We ran r²SCAN on Hf2IrRhAs2 in P-4m2 and found that its bulk elastic modulus is 173 GPa. When Si8Ge5CSn2 in Pm is calculated with PET-OMat-S (machine-learned potential), the bulk elastic modulus is 70 GPa. When Ni8Sb in I4/mmm is calculated with PET-OMat-S (machine-learned potential), the bulk elastic modulus is 185 GPa. We ran MACE-MPA-0 (machine-learned potential) on ordered MgZr0.5Ti0.5O3 in P2_1/c and found that its bulk elastic modulus is 169 GPa. We ran GGA-PBEsol on Sr3NiAu in C2/m and found that its bulk elastic modulus is 18 GPa. When Zr4NbZn3 in P4/mmm is calculated with GGA-PBEsol, the bulk elastic modulus is 117 GPa. When Na3Li3ZnNi2O6 in P31m is calculated with MACE-MPA-0 (machine-learned potential), the bulk elastic modulus is 68 GPa. We ran PET-OMat-S (machine-learned potential) on TiTa2Si2 in P4/mbm and found that its bulk elastic modulus is 187 GPa. When Ti4C3As in P63/mmc is calculated with PET-OMat-S (machine-learned potential), the bulk elastic modulus is 198 GPa. We ran GGA-PBEsol on CaMgAu2 in P4/mmm and found that its bulk elastic modulus is 72 GPa. When Ti4Cu3 in P6/mmm is calculated with EAM (force field), the bulk elastic modulus is 107 GPa. We ran GGA-PBEsol on FeRh4ZnIn2 in P4/mmm and found that its bulk elastic modulus is 193 GPa. We ran PET-OMat-S (machine-learned potential) on MnFe5Co2Ni2 in P4mm and found that its bulk elastic modulus is 119 GPa. When CsIO3 in Pmn2_1 is calculated with SOGGA, the bulk elastic modulus is 24 GPa. When ordered W0.4Mo0.6S2 in Cm is calculated with SevenNet-0+D3(BJ) (machine-learned potential), the bulk elastic modulus is 70 GPa. We ran GGA-PBEsol on NiCu4Al2 in Cm and found that its bulk elastic modulus is 154 GPa. When LaYSc2O6 in Pmn2_1 is calculated with GGA-PBEsol, the bulk elastic modulus is 171 GPa. We ran GGA-PBEsol on SrRh2Al2 in P4/nmm and found that its bulk elastic modulus is 102 GPa. We ran rVV10 on MnRuSe2 in P-4m2 and found that its bulk elastic modulus is 40 GPa. When Ru2Co2NiAl5 in Amm2 is calculated with GGA-PBEsol, the bulk elastic modulus is 197 GPa. We ran GGA-PBEsol on Y2ZnSi in C2/m and found that its bulk elastic modulus is 76 GPa. When In2AlTeSe2 in Cm is calculated with MACE-MPA-0+D3(BJ) (machine-learned potential), the bulk elastic modulus is 26 GPa. When HfTaSb2 in P2_1 is calculated with HSE, the bulk elastic modulus is 141 GPa. When ordered Mg0.5Zn0.5Se in Pm is calculated with PET-OMat-S+D3(BJ) (machine-learned potential), the bulk elastic modulus is 55 GPa.